Computed values

4H-silicon carbide, P_Si defect, 4H phase, silicon k position, net charge +1 on the defect | HSE06 | phosphorus–carbon distance for the 4 closest carbon neighbors: 1.81 Å | P–C stretching force constant for the 4 nearest C neighbors: 10.9 eV/Å²